Simulation summary

GaN (P6$_{3}$mc, no. 186), wurtzite, [0001] tension at a fixed hydrostatic pressure of 8 GPa, other stress components relaxed, stress and strain relative to the hydrostatic state | r²SCAN | length of the most stretched Ga–N bond at 0% tensile strain 1.931 Å | length of the most stretched Ga–N bond at 1% tensile strain 1.938 Å | length of the most stretched Ga–N bond at 2.5% tensile strain 1.953 Å | length of the most stretched Ga–N bond at 5% tensile strain 1.982 Å | length of the most stretched Ga–N bond at 7.5% tensile strain 2.017 Å | length of the most stretched Ga–N bond at 10% tensile strain 2.062 Å